Q: What does MACE-MPA-0 (machine-learned potential) give for a neutral vacancy on the O sublattice (V_O) (site 1 of 6) in tetragonal Pb3ZrTi2O9 [P4mm, #99] (30-atom supercell, referenced to the pure elements)?
A: The formation energy is 5.41 eV.

Q: What does DFT-r2SCAN give for a neutral vacancy on the O sublattice (V_O) (4-fold site) in monoclinic LiGaSiO4 [C2/m, #12] (supercell size: 28 atoms)?
A: The greatest distance moved by any host atom is 0.279 Å.

Q: What does DFT-PBEsol give for a (10-10)-oriented trigonal LiSbTe2 surface [P-3m1, #164] (3.7 Å thick)?
A: The electron work function is 5.08 eV.

Q: What does DFT (LDA) give for Ti5Al2C3 MAX phase?
A: The near-Fermi-level density of states (DOS, window half-width ≈ 0.4 eV) is 0.352 states/eV per atom.